First-principles data

bare W(110) surface relative to amorphous SiO2 with 4.1 OH nm⁻², initial uptake of MoCl5 after the inhibitor pentanenitrile (100 Pa; a full layer wherever it stays), precursor at 10 Pa | transition-state theory on rev-vdW-DF2//r2SCAN+rVV10 (no better than guessing on published processes) (remark: this method missed its lab check on sticking probabilities; first steps on ideal surfaces, not a film's selectivity; one patch of a glass that a learned potential made; the limits are for a further step that takes 1 s or no time; the slab has a lower form; this approach missed its lab check on selectivity; uptake on SiO2 may be too low; uptake on W(110) is rough) | lower limit of log10 of the uptake-rate ratio W(110)/SiO2 at 250 °C 0.4 | lower limit of log10 of the uptake-rate ratio W(110)/SiO2 at 400 °C -2.7 | lower limit of log10 of the uptake-rate ratio W(110)/SiO2 at 550 °C -4.6 | log10(uptake rate on W(110) / uptake rate on SiO2) at 250 °C, upper limit 2.0 | log10(uptake rate on W(110) / uptake rate on SiO2) at 400 °C, upper limit 2.5 | log10(uptake rate on W(110) / uptake rate on SiO2) at 550 °C, upper limit 2.8